Formula & Symmetry & System & Theory & Remark & Net magnetic moment [μB/atom] \\
\hline
Fe3Co8Ni2 & C2/m & - & DFT-PBEsol & - & 1.7 \\
Co$_4$Fe$_3$ & - & (001)-oriented slab, about 10 Å thick ({100} on the underlying cubic axes) & DFT (LDA) & - & 2.1 \\
CrRbSe$_2$ & R3m & (11$\bar{2}$0) surface, 3.8 Å film & DFT-HSE06 & - & 0.8 \\
Cu$_2$Ge$_2$Np & I4/mmm & - & DFT (LDA) & - & 0.8 \\
O$_{12}$ReSc$_6$ & R$\bar{3}$ & (10$\bar{1}$1) surface, 11.7 Å film & vdW-DF-cx & - & 0.1 \\
B$_4$OsPu & Cmmm & - & r²SCAN-L & not the ground state & 0.8 \\
AuErSn & P6$_3$mc & - & DFT-HSE06 & - & 1.0 \\
Cs$_3$KNiO$_4$ & Cm & - & optPBE-vdW & - & 0.2 \\
O$_6$Ta$_2$V & P$\bar{3}$1m & - & LDA+U & - & 0.3 \\
S$_4$SbV & C2/m & nanosheet, 1 layer & rVV10 & - & 0.0 \\
Fe$_4$Ga$_3$Ir$_2$Ru$_2$Ti$_4$Zn & Fmm2 & - & DFT-PBEsol & - & 0.1 \\
Mn$_2$As (dimanganese arsenide) & - & (110)-oriented slab, about 8 Å thick, with Cu for the outermost Mn & DFT-r2SCAN & - & 1.0 \\
CuTa$_2$O$_6$ (copper(II) tantalate) & Imm2 & (100) surface, 5.7 Å film & DFT-PBEsol & - & 0.1 \\
MnPt$_2$Se$_6$ & C2/m & nanosheet, 1 layer & rVV10 & - & 0.3 \\
Mn2AlSi & P4/mmm & (110) surface, 6.1 Å film & DFT-PBEsol & - & 1.0 \\
CoSi (cobalt monosilicide) & Pnma & (100) surface, 7.9 Å film & DFT (LDA) & - & 0.2 \\